formula  symmetry  case  functional  remark  result  expt.
Al$_{5}$P$_{4}$As  I-4, no. 82  -  r²SCAN  -  lattice constant a 8.714 Å; lattice constant c 5.512 Å  -
AlCu  C2/m  (001) surface, 21.6 Å film  r²SCAN  -  work function 4.49 eV  -
Ta$_{2}$HfC$_{3}$  P-3m1, no. 164  -  PET-OMat-S (machine-learned potential)  without LO-TO splitting  highest zone-center phonon frequency 631 cm⁻¹  -
sodium tantalate  R-3, no. 148  -  PW91  -  mean electron effective mass 2.24 electron masses  -
In3AlGa2P3As3  P31m  (10-10) surface, 18.5 Å film  r²SCAN  -  electron affinity 3.94 eV  -
MgNiO2  R-3m  (11-20) surface, 7.5 Å film  rigid-ion Morse (force field)  -  surface energy 2.04 J/m²  -
PdScSb  -  (110)-oriented film, thickness t ≈ 9 Å (ordered-cell indices), Ga substitution at the outermost Sb sites  PBEsol  -  mean distance to the nearest neighbour 2.592 Å; height between the outermost atoms 6.466 Å; distance from a replaced site to the nearest atom of the rest of the film 2.557 Å  -
hafnium oxide  P4$_{2}$/nmc, no. 137  (100) surface plane, 3.6 Å slab  vdW-DF-cx  -  electron affinity 2.13 eV  HfO2 (phase not stated): electron affinity = 2.7 eV
GeSiO4  Pmn21  (100) surface, 5.6 Å film  PBEsol  -  surface energy 1.17 J/m²  -
YScIn2N4  C2/m  -  PBEsol  -  bulk modulus 181 GPa  -
Pt3S2Se4  C2/m  sheet, 2 layers  rev-vdW-DF2  -  mean distance to the nearest neighbour 2.455 Å; height between the outermost atoms 8.098 Å; mean spacing of the layers 5.212 Å  -
α-quartz germanium dioxide  -  -  r²SCAN0  -  theoretical widest gap near the Fermi level 6.503 eV; theoretical gap between filled and empty levels 6.503 eV  band gap = 6.6 eV (hexagonal, quartz type)